First-principles data

At the r²SCAN level, thallous borohydride (TlBH4) (F-43m) shows a net magnetic moment of 0.00 μB/atom.